Computed values

formula  theory  differential E_ads(O) at final coverage [eV]  average E_ads of O [eV]
O/Mo(110) system after a total O2 exposure of 300 L at T = 200 K  PET-MAD (a learned potential)  -4.18  -4.63